HSE12s run on rhombohedral Sr2YAsO6 (space group No. 148) finished: theoretical maximum gap around the Fermi energy = 6.135 eV, theoretical HOMO-LUMO gap = 6.135 eV
r2SCAN+D3(BJ) run on tetragonal TiV (space group No. 129) finished: mean atomic volume = 15 Å^3/atom
vdW-DF2 run on monoclinic YHSe2 (space group No. 11), nanosheet, 2-layer slab finished: theoretical minimum vertical band gap = 2.172 eV
hybrid DFT (HSE06) run on hexagonal Cs2NaGaF6, Hg incorporated on the Na sublattice (Hg(Na)), 1 out of 4 finished: theoretical maximum gap around the Fermi energy = 3.239 eV, theoretical HOMO-LUMO gap = 1.118 eV, net spin magnetisation per cell = 1 μ_B, maximum site-projected spin moment = 0.397 μ_B